formula  symmetry  system  method  remark  me* [m_0]
TiF₂Cl₂  Cmmm, No. 65  +1% biaxial strain in the (010) plane  LDA  doubtful  1.42